Formula; Symmetry; Functional; Average Bader volume of Y [Å³]; Average Bader volume of Pd [Å³]; Average Bader volume of Ag [Å³]
AgPd5Y2; I4/mmm, #139; DFT (r2SCAN); 13.4; 19.0; 18.0